DFT results

[r2SCAN+D3(BJ)-ATM] SnIn2GeP4 (space group Fmm2), neutral In-on-Sn antisite, 32-atom cell, from the pure elements: formation energy = -0.4 eV
[DFT-PBEsol] GaAl5As4Sb2 (space group P2), neutral Ga-on-As antisite (Ga_{As}) (site 1 of 3), vs. pure elements, 24 atoms/cell (remark: doubtful): formation energy = 2.1 eV
[DFT-PBEsol] MnP-type NiSi (space group Pnma), neutral Si-on-Ni antisite, 32-atom cell, Si-rich: formation energy = 1.6 eV
[DFT-HSE06] SiAs2 (silicon diarsenide), neutral vacancy on the Si sublattice (V_{Si}) (site 2 of 2) in a sheet, 48-atom cell, As-rich growth conditions: formation energy = 2.0 eV
[r2SCAN+SOC] Ca2Pt3Cu (space group R-3m), neutral Cu-on-Ca antisite (Cu_{Ca}), vs. pure elements, 24 atoms/cell (remark: doubtful: it includes the strain energy of another functional's geometry): formation energy = 2.3 eV
[DFT-PBEsol] LaPd9In2 (space group P4/mmm), neutral La-on-In antisite (La_{In}), vs. pure elements, 24 atoms/cell: formation energy = -1.4 eV
[PBEsol+D3(BJ)] MgZn6O7 (space group Cm), neutral H interstitial, 28-atom cell, from the pure elements (remark: doubtful: it includes the strain energy of another functional's geometry): formation energy = 1.2 eV
[DFT-PBEsol] PbP2O6 (space group P21/c), neutral H interstitial, 72-atom cell, from the pure elements: formation energy = 2.3 eV